Computed values

When the removal of one surface atom as CuBr(g) on surface formed by adsorbing HBr on bare Cu2O(111) at an areal density of 0.8 nm⁻² (surface area of 1.24 nm² per cell) is calculated with HSE06//r²SCAN+rVV10 (remark: not checked against measurements; a rebuilt layer, which a real surface needn't reach; an upper bound), the removal energy at the easiest site found, with any ligands taken from the surface is 2.95 eV. We ran LC-ωPBE-D3(BJ)/SMD//B3LYP-D4 on H3O⁺-assisted cleavage of the Si–O bond by H3PO4 in water for the Si(OH)2F-OSiH3 cluster model of SiO2 (with 3 extra water molecules treated explicitly, 1 mol L⁻¹ preassembled etchant, via an associative pathway) (remark: this method missed its lab check) and found that its first transition-state free energy referenced to the reactants at infinite separation (silicon–oxygen bond formation, 25 °C) is 49.4 kJ/mol, its free-energy difference at 25 °C (first intermediate, an adduct, minus separated reactants) is 29.3 kJ/mol, its free energy of intermediate 2 (an adduct) with respect to the isolated reactants at 25 °C is 68.8 kJ/mol and its free energy of the product complex with respect to the isolated reactants at 25 °C is 37.2 kJ/mol.